Computed values

According to PBEsol+DMFT, B2 RhAl in #221 has a maximum long-time d-shell magnetic moment in the paramagnetic phase of 0.043 μ_B, a max. d-shell μ_inst of 1.120 μ_B and a mass enhancement m*/m of 1.073.
According to PBEsol+DMFT, LiTlInNbTe4 in I222 has a maximum long-time d-shell magnetic moment in the paramagnetic phase of 0.056 μ_B and a max. d-shell μ_inst of 1.722 μ_B.
At the PBEsol+DMFT level, Mn6GaSn2Si3 in Cmmm (at 16 GPa) shows a maximum long-time d-shell magnetic moment in the paramagnetic phase of 0.904 μ_B, a max. d-shell μ_inst of 2.076 μ_B and a mass enhancement m*/m of 1.774.
At the PBEsol+DMFT level, cubic MnNb in #221 shows a maximum long-time d-shell magnetic moment in the paramagnetic phase of 0.113 μ_B, a max. d-shell μ_inst of 1.848 μ_B and a mass enhancement m*/m of 1.250.